Computed values

Within optB88-vdW, the neutral V_Sn defect in La₃IrNi₂Sn₃ (space group P31m, no. 157) (calculated in a cell of 27 atoms) is found to have a density of states within about 0.4 eV of the Fermi energy of 0.597 states/eV per atom.

Within r2SCAN+SOC, the (111) face of Pd₆Ag₂B (space group Fm3̄m, no. 225) (9.3 Å thick film) is found to have a density of states within about 0.2 eV of the Fermi energy of 0.354 states/eV per atom.

The Se_Sb defect (next to 3 Ca, 1 Hf and 2 Zr) in Ca₂HfZrSb₄ (space group P2/m, no. 10) (sublattice concentration 1/16) was studied in v2-sregTM, where its density of states within about 0.4 eV of the Fermi energy equals 0.279 states/eV per atom.

ZnPS3 (space group R-3) was studied in r2SCAN+D3(BJ), where its atomic volume equals 19.6 Å³/atom.

Within DFT-LDA, the neutral Se_Sc defect (next to 4 As and 2 Se) in Sc₂AsSe (space group P4/mmm, no. 123) (calculated in a cell of 32 atoms) is found to have a density of states within about 0.4 eV of the Fermi energy of 0.460 states/eV per atom.

Within PET-OMat-S (machine-learned potential), the (101) face of Ir₂AuZn₃ (space group P4/mmm, no. 123) (11.6 Å thick film) is found to have an E_surf of 1.64 J/m².

The (100) face of La₂Ni₂Ga (space group Cmmm, no. 65) (7.9 Å thick film) was studied in HSE06 hybrid DFT, where its density of states within about 0.2 eV of the Fermi energy equals 0.537 states/eV per atom.

The Al_Ge defect (site 2 of 2) in V₁₂SnGe₃ (space group Pmmm, no. 47) (sublattice concentration 1/6) was studied in HSE06 hybrid DFT (remark: doubtful: the cell isn't fully relaxed), where its density of states within about 0.4 eV of the Fermi energy equals 0.725 states/eV per atom.

The Ag_Mn defect in HMnNiO₃ (space group Cmc2₁, no. 36) (sublattice concentration 1/4) was studied in GW (G0W0@r2SCAN), where its calculated max. energy gap near E_F equals 1.781 eV and its calculated highest occupied to lowest unoccupied eigenvalue gap equals 1.781 eV.

Within r2SCAN meta-GGA, In3AsS2 (space group Immm) is found to have a density of states within about 0.4 eV of the Fermi energy of 0.242 states/eV per atom.

Within AM05, the neutral Cᵢ defect in YNiP (space group P6₃/mmc, no. 194) (pure-element reservoirs, 36-atom supercell) (remark: doubtful: it includes the strain energy of another functional's geometry) is found to have an energy of formation of 1.55 eV.

The (001) surface of Ba2CaS3 (space group Immm) (13.0 Å film) was studied in sX-LDA, where its electron affinity (EA) equals 1.54 eV.

Within EV93, the neutral V_Sc defect (site 2 of 2) in LiSc₂BiO₆ (space group R3, no. 146) (calculated in a cell of 40 atoms) is found to have a net spin magnetic moment per cell of 2.994 μ_B and a maximum local spin moment of 0.554 μ_B.

The neutral Ru_Y defect (next to 6 Rh and 2 Ru) in Y₆RuRh₅ (space group Cmmm, no. 65) (pure-element reservoirs, 36-atom supercell) was studied in r2SCAN meta-GGA, where its energy of formation equals 3.55 eV.

The As_S defect in CsLiFeS₂ (space group Cmme, no. 67) (sublattice concentration 1/12) was studied in r2SCAN+rVV10, where its energy of substitution equals 2.51 eV.

Within MACE-MPA-0 (machine-learned potential), Y₂NiPd₇P₄ (space group C2, no. 5) (mid pair) is found to have a defect–defect interaction energy (negative if attractive) of 0.110 eV.

Within r2SCANh, CsCuZnSe₂ (space group Cmme, no. 67) is found to have a calculated max. energy gap near E_F of 3.077 eV and a calculated highest occupied to lowest unoccupied eigenvalue gap of 3.077 eV.

Within r2SCAN meta-GGA, the (100) face of Co₂Pt₃Ni₄ (space group C2/m, no. 12) (10.4 Å thick film) is found to have a workfunction of 4.56 eV.

Within HSE06+D3, ZrTiI₄ (space group Cm, no. 8) is found to have an atomic volume of 31.1 Å³/atom.

SrCu₂SiS₄ (space group I4̄2m, no. 121) was studied in DFT (PBEsol), where its elastic constant C33 equals 56.03 GPa, its elastic constant C44 equals 25.99 GPa, its isotropic Poisson ratio (VRH) equals 0.351, its polycrystalline P-wave velocity equals 4.857 km s⁻¹, its polycrystalline transverse sound velocity equals 2.325 km s⁻¹ and its Debye characteristic temperature from elastic data equals 290.9 K.

Within BLYP, TaSi₇C₈ (space group R3m, no. 160) (remark: doubtful: it includes the strain energy of another functional's geometry) is found to have a heat of formation of -0.18 eV/atom.

Within HSE06 hybrid DFT, the F_O defect (5-fold site) in RbLiCrO₄ (space group P31c, no. 159) (sublattice concentration 1/24) is found to have a net spin magnetic moment per cell of 1 μ_B and a maximum local spin moment of 0.941 μ_B.

Within r2SCAN+D3(BJ)-ATM+SOC, the neutral V_Pt defect (site 1 of 3) in Mg₂Hf₂Pt₃ (space group R3m, no. 160) (pure-element reservoirs, 28-atom supercell) (remark: doubtful: it includes the strain energy of another functional's geometry) is found to have an energy of formation of 4.17 eV.

The (110) face of RuFeP₄ (space group P2/m, no. 10) (12.2 Å thick film) was studied in HSE06 hybrid DFT, where its electron affinity (EA) equals 4.84 eV.